A surface Ta atom (bonded to H and 5 N; 0.6 Å below the adsorbate-free surface's top heavy atom; one of 3 alike) beside intact adsorbed Si2H6 on bare cubic TaN(100), distorted (coverage 0.65 per nm²) was studied in r2SCAN+rVV10 (remark: the thin slab distorts; the surface is metastable, as it has a lower form; at best metastable, as a reacted form is lower), where its d(Ta–H) equals 1.99 angstrom, its minimum bond distance r_min(Ta–N) equals 2.15 angstrom and its largest bonded Ta–N distance equals 2.37 angstrom.